Calculated properties

r2SCAN meta-GGA predicts that monoclinic Zn2Au2O3 (P2_1/c, no. 14) has a volumetric mass density of 10.16 g/cm^3, an energy relative to the most stable decomposition products of 46 meV/atom, a cohesive energy of 3.55 eV per atom and a density of states at the Fermi level of 0.08 per eV per atom.
r2SCAN meta-GGA gives monoclinic SrHfSnS5 (P2_1/m, no. 11) a volumetric mass density of 4.79 g/cm^3, an energy relative to the most stable decomposition products of 24 meV/atom and a cohesive energy of 4.75 eV per atom.
r²SCAN+U predicts that orthorhombic Ni2VO4 (Cmmm, no. 65) has a volumetric mass density of 5.31 g/cm^3.
r2SCAN meta-GGA predicts that PdNbO4 (P2/c) has a volumetric mass density of 6.38 g/cm^3, an energy relative to the most stable decomposition products of 94 meV/atom and a cohesive energy of 5.45 eV per atom.